Simulation summary

| formula | symmetry | expt. | method | remark | result |
|---|---|---|---|---|---|
| PbBi2TeS3 | R-3m | - | r²SCAN+rVV10 | - | net magnetization 0.00 Bohr magnetons per atom |
| tetragonal ferric orthophosphate (FePO₄) | I-4, #82 | FePO4 (α, trigonal, P3121): density 3.05 g/cm³ (298 K, average of several determinations, X-ray crystal structure) | r²SCAN | - | mass per unit volume 2.51 g/cm3; energy relative to competing phases 22 meV/atom; cohesive energy per atom 5.33 eV per atom |
| rhombohedral Ba₂La₂NiO₁₂Te₂ | R-3, #148 | - | r²SCAN+U | - | E_form -2.51 eV per atom |
| LaScN2 | P63/mmc | - | HSE06 | - | calculated band gap 1.05 eV |
| tetragonal lead(II) selenite (PbSeO₃) | P4₁, #76 | - | r²SCAN | - | net magnetization 0.00 Bohr magnetons per atom |
| tetragonal Na₂O₅SiV | P4/nmm, #129 | - | PBEsol | the magnetic order is undecided | largest local moment 0.67 μ_B; saturation magnetization 0.11 T; ferromagnetic stabilization energy relative to the lowest competing magnetic order 0.0 meV per magnetic atom |
| spinel CdS₄Y₂ | Fd-3m, #227 | - | r²SCAN | - | net magnetization 0.00 Bohr magnetons per atom |
| tetragonal F₆K₂NaPd | I4/mmm, #139 | - | r²SCAN | the magnetic order is undecided | net magnetization 0.00 Bohr magnetons per atom |